DFT results

PBEsol gives a (11-20)-oriented surface of LaAuO in R-3m (film 6.1 angstroms in thickness) a surface energy σ of 0.74 J/m^2. HSE06 predicts that a neutral Ti-on-Pd antisite (site 1 of 4) in Mg2TiPd9 in P4/mmm (48-atom cell, from the pure elements) (remark: doubtful: it includes the strain energy of another functional's geometry) has an E_form of -1.15 eV.